When Sn dissolved in hexagonal VN in #187 (chemical-potential range limited by precipitation of the pure elements or by vacancies forming spontaneously, without other compounds as competing phases) is calculated with PBEsol on r²SCAN geometries (remark: the same calculation in r2SCAN missed its lab check; this route is in doubt), the activation energy for V-vacancy-mediated diffusion at equilibrium under V-rich conditions, referenced to the most stable site is 6.96 eV, the equilibrium activation energy Q for diffusion via N vacancies in the V-rich limit, measured from its lowest-energy site is 7.25 eV, the equilibrium activation energy Q for diffusion via V vacancies in the N-rich limit, measured from its lowest-energy site is 4.20 eV and the equilibrium activation energy for diffusion by the N vacancy mechanism, relative to its most stable site (N-rich limit) is 15.52 eV. We ran rev-vdW-DF2 on the band of the symmetric Si-C stretch of CH3 bonded to Si (one mode per cell) at the reacting site after the step O-H* + SiMe3(NEt2) → O-SiMe2(NEt2)* + CH4 on α-cristobalite SiO2(101) with 4.9 single silanols per nm² (1.6 nm² cell) (remark: the product may have lower forms) and found that its bond length averaged over the stretching bonds is 1.866 angstrom. We ran ωB97M-V/SMD//B3LYP-D4 on HF-assisted peracetic acid oxidation of the Si–H bond in Si(SiH3)2F-H in water (Si cluster model) (3 extra waters included explicitly, relative to the preassociated etchant at 1 M, multistep oxidation path) (remark: this method missed its lab check) and found that its relative electronic energy of the pre-reactive complex (separated reactants set to zero) is -31.1 kJ/mol, its electronic energy ΔE of transition state 1 (hydrogen transfer and Si–O bond formation) referenced to the free reactants is -16.1 kJ/mol, its E_el(adduct intermediate) − E_el(separated reactants) is -14.8 kJ/mol, its electronic energy of the second transition state relative to the separated reactants (H-O forms, Si-H breaks, O-O breaks and 2 H transfers) is 43.3 kJ/mol and its electronic energy of the product complex relative to the isolated reactants is -484.7 kJ/mol. We ran DFT-r2SCAN on Rh at the Σ5 (310)[001] symmetric tilt grain boundary in fcc Cu (most stable site, one solute atom per 0.81 nm²) and found that its r_min(Rh–Cu) measured from the solute is 2.62 angstrom, its net atomic charge of the Rh solute (Bader) is -0.28 e and its V_Voronoi of the Rh solute is 14.3 Å^3. We ran r²SCAN+rVV10//rev-vdW-DF2 on an adlayer of SiH on Ir(100) (1.19 nm² cell) and found that its ΔE_f per adsorbate at 0.8 nm^-2 vs. SiH4(g) and H2(g), mean is -3.31 eV, its ΔE_f per adsorbate at 2.5 nm^-2 vs. SiH4(g) and H2(g), mean is -3.33 eV, its ΔE_f per adsorbate at 5.0 nm^-2 vs. SiH4(g) and H2(g), mean is -3.38 eV, its ΔE_f per adsorbate at 7.6 nm^-2 vs. SiH4(g) and H2(g), mean is -3.24 eV, its ΔE_f per adsorbate at 8.4 nm^-2 vs. SiH4(g) and H2(g), mean is -3.09 eV and its ΔE_f per adsorbate at 10.1 nm^-2 vs. SiH4(g) and H2(g), mean is -2.84 eV. We ran DFT-PBEsol on bromine atoms randomly occupying tantalum lattice sites in cubic Ta in #229 (N_defects/N_sites = 6.0/100) and found that its density is 16.4 g/cm^3 and its volume change relative to the perfect crystal with the same number of lattice sites (uncertainty at least 0.5 percentage points) is 0.8 %. When a surface Hf atom (bonded to 6 O, and to I of the adsorbate; 1.4 Å below the adsorbate-free surface's top heavy atom; one of 4 alike) beside reacted TiI4 (split into I3Ti (on Hf and O) and I (on Hf)) on pristine monoclinic HfO2(-111) (surface coverage 0.76 nm⁻²) is calculated with HSE06 ΔSCF on r²SCAN+rVV10 geometries (remark: its lab check passed, but had no case like this; its calibration, in a metal, may not carry over; other products may be lower; less sure for a transition metal in a compound), the binding energy E_b of the hafnium 4f7/2 level with respect to the vacuum level of the surface without adsorbates (calibrated to one measured line) is 21.72 eV. When oxygen trapped by the nitrogen vacancy in tetragonal Nb4N3 in #139 (most favorable of the nonequivalent N sites, O in 6-fold Nb coordination, counting the cost of creating the vacancy, chemical potentials of O from gaseous O2 and of N from its elemental phase) is calculated with DFT-r2SCAN (remark: not checked against measurements), the solution energy without ZPE correction is -1.32 eV and the ZPE-corrected solution energy is -1.30 eV. We ran HSE06-D3(BJ) on the band of the Al-O stretch of O bonded to Al and Hf (mixed with the Hf-O stretch of O bonded to Al and Hf; one mode per cell) at the reacting site after the step O-H* + HfCl4 → O-HfCl3* + HCl on AlN(10-10), with one OH on each top Al and one H on each top N (0.9 nm² cell) (remark: the product may have lower forms) and found that its bond length averaged over the stretching bonds is 1.725 angstrom. We ran rev-vdW-DF2 on gaseous Sr(C17H29)2(thf) (C17H29 has SMILES CC(C)(C)c1cc(C(C)(C)C)[c-](C(C)(C)C)c1) (from the crystal, s.g. P21/c, 4 f.u./primitive cell, hypothetical packing copied from the Ba compound) and found that its permanent dipole moment is 6.00 D, its average Sr-O bond distance is 2.606 angstrom and its average Sr-C bond distance is 2.857 angstrom. When a Zn atom (bonded to 4 O; 3.88 Å from the defect) at interstitial H (charge +1; as a hydroxyl; nearest metals Ga at 2.2 Å, Zn at 2.3 Å, Zn at 2.3 Å, Zn at 2.7 Å and Zn at 2.8 Å) in amorphous In-Ga-Zn oxide (In:Ga:Zn = 1:3:6) is calculated with LAK on r²SCAN geometries (remark: such values missed their lab check; a learned potential made the glass; includes a lasting rearrangement of the glass), the ⁶⁷Zn NMR quadrupolar coupling parameter C_Q is 40.1 MHz. When CH3CHI adsorbed on Mo(110) precovered with 10.7 CO per nm² (1.12 nm² cell) is calculated with rev-vdW-DF2 (remark: the layer rearranges into a higher form than its reference, and a lower one may exist; an adsorbed state may be short-lived), the total net Bader charge summed over the adsorbate atoms is -0.07 e, the work-function difference between the surface with and without the adsorbate is -0.57 eV and the highest-frequency harmonic mode of the adsorbate is 3114 1/cm.